Crystal	System	Method	Remark	Result
adsorbate layer of SiCl on TaSi2(10-12) with Si termination	in-plane cell area 1.53 nm²	rev-vdW-DF2	not checked against measurements; the surface itself rearranges	average formation energy per adsorbate at a coverage of 5.2 nm⁻², relative to gas-phase SiH4, HCl and H2 -1.54 eV; average formation energy per adsorbate at a coverage of 6.5 nm⁻², relative to gas-phase SiH4, HCl and H2 -1.44 eV; average formation energy per adsorbate at a coverage of 10.5 nm⁻², relative to gas-phase SiH4, HCl and H2 -1.04 eV; average formation energy per adsorbate at a coverage of 11.1 nm⁻², relative to gas-phase SiH4, HCl and H2 -0.97 eV
adsorbate layer of (CH3)3CN on Al3Ta(110) with Al termination	in-plane cell area 1.86 nm²	r2SCAN+rVV10//rev-vdW-DF2	not checked against measurements; the surface itself rearranges; at best metastable in rev-vdW-DF2; lies above a mixture of thinner and denser layers in rev-vdW-DF2; may be far too high, as forms that rebuild the surface were set aside	average formation energy per adsorbate at a coverage of 4.8 nm⁻², relative to gas-phase CH4, NH3 and H2 3.71 eV
an adlayer of SiF on Si-terminated TiSi(210) (axes b < c < a)	0.97 nm² cell	RPBE//rev-vdW-DF2	not checked against measurements; lies above a mixture of thinner and denser layers in rev-vdW-DF2	average formation energy per adsorbate at a coverage of 4.1 nm⁻², relative to gas-phase HF, SiH4 and H2 -1.01 eV
adlayer of dmap on Si-terminated NiSi2(111)	1.54 nm² cell, dmap: 1-dimethylamino-2-propoxide	r2SCAN+rVV10//rev-vdW-DF2	not checked against measurements; the surface itself rearranges; a forced packing, past saturation	adlayer energy of formation normalised per adsorbate, 5.2 adsorbates per nm², reference gases CH4, H2O, NH3 and H2 4.73 eV; adlayer energy of formation normalised per adsorbate, 5.9 adsorbates per nm², reference gases CH4, H2O, NH3 and H2 5.66 eV